First-principles data

Crystal & Symmetry & Case & Theory & Remark & Average μ_h normal to the stress axis at 300 K [cm² V⁻¹ s⁻¹] \\
\hline
Al2PSb & #115 & uniaxial strain ε = +0.75% along [001] & PBEsol on HSE06 bands + spin-orbit coupling & - & 771.6 \\
AlBP2 & R3m & - & PBEsol on HSE06 bands + spin-orbit coupling & doubtful & 365.1 \\
GaAlPSb & Pmm2 & -3.6% uniaxial strain along [010] & PBEsol on HSE06 bands + spin-orbit coupling & doubtful & 282.1 \\